Computed values

Task: estimate the r2SCAN+rVV10 result for IrNi2Sb6 in P-31m.
Answer: N(E) within ~0.2 eV of EF 0.282 states/eV per atom

Task: estimate the HISS result for Mo3Cr (110) in P4/mmm (t_film = 8.7 Å).
Answer: N(E) within ~0.2 eV of EF 0.530 states/eV per atom